First-principles data

Compound	Symmetry	Case	Functional	Result	experiment
Na₂MnCl₄	Pbam, orthorhombic	(010)-oriented surface, 5.9 Å slab	PBEsol	largest spin moment on one atom 4.274 μB	-
B33 ZrNi	-	(001)-oriented surface, 6.1 Å slab	PBE	mean distance to the nearest neighbour 2.581 Å; distance between the film's outermost nuclei 3.877 Å; shortest distance between two atoms 2.569 Å	-
rhombohedral LaAlO3	R-3c	(11-20) surface, 8.0 Å film	PBEsol	calculated band gap 3.8 eV	bulk LaAlO3 (perovskite, R-3c): band gap 5.6 eV
spinel CdGa2O4	Fd-3m	-	r²SCAN	shear modulus (Hill average) 58.63 GPa; Young's modulus (Hill average) 158.8 GPa; elastic constant C11 222.9 GPa; elastic constant C12 161.6 GPa; elastic constant C44 90.31 GPa	-